Calculations on the reaction H2* + I* → HI* + H* on Al-terminated D023-ZrAl3(110) with r2SCAN+rVV10//rev-vdW-DF2 (remark: the same calculation in rev-vdW-DF2 missed its lab check) yield an ETS − EIS, with the reactants adsorbed separately as the initial state of 1.64 eV. Calculations on Co replacing Zr (Co_Zr) in monoclinic O2Zr (charge +2, spin 5/2, about C1 symmetry, nucleus: O with 1 Co at 1.92 Å and 3 Zr at 2.21 to 2.40 Å, 1.92 Å from the atom with the most spin) with r2SCAN on HSE06 geometries (remark: a lower, rearranged state exists; the ground state is unsure) yield a ¹⁷O quadrupole coupling constant of -4.04 MHz and a ∫(ρ↑ − ρ↓) dV over the atom's Voronoi cell of 0.103 electrons. With rev-vdW-DF2, we obtain for the band of the umbrella of CH3 bonded to N (4 modes per cell) at the reacting site after the step Hf(NEtMe)4 → Hf(NEtMe)3* + NEtMe* on adsorbate-free Si(100) with tilted dimers in a p(2×2) arrangement (cell area 1.2 nm²) (remark: not checked against measurements; the product may have lower forms) an integrated IR absorption intensity per cell, polarised along the surface normal of 1.0 km/mol. With PBE0-D3(BJ)/SMD//B3LYP-D4, we obtain for the aqueous cleavage of the Si-Ge bond of Si(OH)F2-GeH3 (a cluster model of SiGe) by F⁻ (3 further explicit waters, etchant at 1 mol/L, associative path) (remark: this method missed its lab check; in ωB97M-V/SMD it lies below a neighboring minimum, so is no barrier from that side) a Gibbs free energy of the first transition state (Si-F bond formation) relative to the separated reactants at 25 °C of 20.4 kJ/mol, a relative Gibbs energy of the third transition state (hydrogen transfer, 25 °C, separated reactants = 0) of 24.7 kJ/mol and a ΔG(TS4) vs. separated reactants (H transfer, 25 °C) of 30.7 kJ/mol. With r2SCAN ΔSCF on r2SCAN+rVV10 geometries, we obtain for a Ru atom (in a molecule with no bond to the surface; bonded to 10 C) of intact adsorbed Ru(EtCp)2 on hydroxyl-terminated α-Al2O3(0001) at a bridging OH coverage of 15.3 nm⁻² (adsorption density 0.73 nm⁻²) (remark: not checked against measurements; less sure for a transition metal in a compound) a core-level Ru 3d5/2 binding-energy shift (relative to Ru bonded to 10 C in gaseous Ru(EtCp)2) of -0.77 eV, an initial-state part of the Ru 3d5/2 shift (relative to Ru bonded to 10 C in gaseous Ru(EtCp)2) of -0.09 eV and a final-state (screening) part of the Ru 3d5/2 shift (relative to Ru bonded to 10 C in gaseous Ru(EtCp)2) of -0.68 eV. Calculations on Mo replacing Ti (Mo_Ti) in rutile O2Ti (P42/mnm, tetragonal) (charge +1, spin 1/2, about Cs symmetry, nucleus: O with 2 Ti at 1.95 to 2.01 Å and 1 Mo at 1.98 Å, 1.98 Å from the atom with the most spin, mean of 2 alike) with PBEsol on HSE06 geometries (remark: its structure isn't quite that of the measured centre) yield a ¹⁷O Fermi contact term of 2.68 MHz, a ¹⁷O dipolar hyperfine coupling T (A∥ = a_iso + 2T) of -5.91 MHz, a ¹⁷O quadrupole coupling constant of -1.44 MHz and a ∫(ρ↑ − ρ↓) dV over the atom's Voronoi cell of 0.040 electrons. Calculations on a Ga atom (with a share of the trapped electrons; neighbours O at 1.86, 2.02 and 2.02 Å; nearest metal In at 2.64 Å; 4.79 Å from the defect) at interstitial H (charge -1; as a hydroxyl; nearest metals Ga at 2.4 Å, Ga at 2.5 Å, Ga at 2.8 Å, In at 2.9 Å and In at 3.2 Å) in amorphous indium-gallium oxide (1:2 In:Ga) with LAK on r2SCAN geometries (remark: such values missed their lab check; a learned potential made the glass; metals trap two of the electrons, and in HSE06 such forms are almost never as stable as charge +1; includes a lasting rearrangement of the glass) yield a ⁷¹Ga C_Q of -39.0 MHz and an electric-field-gradient (EFG) asymmetry η of 0.08. Calculations on the reaction Si-N + H2 → Si-H + H-N of one molecule with one Si-N bond in Hf2Si2O5N2 in non-crystalline form (for one 1.71 Å bond between the attacked Si (bound to 2 O, 2 N) and the leaving N (bound to 1 Si, 3 Hf, at 84°, 123° and 134° to the bond), selected for a low-energy transition state) with transition-state theory on r2SCAN+rVV10 (remark: not checked against measurements; a learned potential made the glass; other bonds change too; rough, as the saddle's unstable mode wasn't resolved; the attacked bond doesn't fully break; a higher saddle may lie on the way; no tunnelling or back reaction) yield a log₁₀(k0/s⁻¹) at 25 °C, with the zero-point term absorbed into the prefactor k0 of 12.0, a log₁₀(k0/s⁻¹) at 400 °C, with the zero-point term absorbed into the prefactor k0 of 12.2 and a log₁₀(k0/s⁻¹) at 900 °C, with the zero-point term absorbed into the prefactor k0 of 12.1.